According to r2SCAN meta-GGA, ordered In$_{0.25}$Al$_{0.75}$N [Cm, no. 8] has a volume per atom of 11.6 Å^3/atom.
At the r2SCAN meta-GGA level, InAl$_{2}$P$_{3}$ [Imm2, no. 44] shows a rigidity modulus of 45 GPa and a Young's modulus of 115 GPa.
At the r2SCAN meta-GGA level, Ni$_{3}$CdGe$_{2}$ [P6/mmm, no. 191] shows a net magnetic moment μ of 0.00 μB per atom.
At the r2SCAN+rVV10 level, ZnBeTe2 [P-4m2] shows a ΔE$_{f}$ of -0.48 eV atom⁻¹.
According to r2SCAN meta-GGA, the (112) surface of D022 TiAl$_{3}$ [I4/mmm, no. 139] has a γ$_{surf}$ of 1.62 J/m2.
According to r2SCAN meta-GGA, Ti$_{8}$ON$_{7}$ [Fm-3m, no. 225] has a net magnetic moment μ of 0.00 μB per atom.
According to r2SCAN+U, the (001) surface of Ruddlesden-Popper Sr$_{3}$Fe$_{2}$O$_{6}$ has an ionization potential (IP) of 4.22 eV.
At the r2SCAN meta-GGA level, Co21In2B6 [Fm-3m] shows a calculated E$_{g}$ of 0.00 eV.
Experiment gives PbS (Fm-3m) a smallest direct gap of 0.41 eV (rocksalt, 300 K) and a band gap of 0.41 eV (cubic, 298 K). At the HSE06 hybrid DFT level, galena (PbS) [Fm-3m, no. 225] shows a calculated smallest direct band-gap energy E$_{g}$,dir of 0.80 eV and a calculated SOC-corrected band gap of 0.30 eV.
At the r2SCAN meta-GGA level, Th2AlSi2 [Immm] shows a calculated E$_{g}$ of 0.00 eV.
At the HSE06 hybrid DFT level, Zn$_{3}$TeS$_{2}$ [Cc, no. 9] shows a calculated smallest direct band-gap energy E$_{g}$,dir of 2.50 eV, a crystallographic density D$_{x}$ of 4.74 g/cm^3 and a decomposition energy (negative if stable) of 41 meV atom⁻¹.
According to r2SCAN meta-GGA, Ti$_{6}$TlSb [Pm-3, no. 200] has a volume per atom of 18.0 Å^3/atom.